Calculated properties

At the r²SCAN with spin–orbit coupling level, melilite-type Sr$_2$ZnGe$_2$OS$_6$ shows a valence-band spin splitting of 0.00 meV and a spin-splitting energy ΔE (CB) of 0.00 meV.